Simulation summary

[SevenNet-l3i5 (machine-learned potential)] orthorhombic ordered CdS0.5Se0.5 in Amm2, no. 38 (remark: doubtful: it includes the strain energy of another functional's geometry): ΔEf = -0.40 eV/atom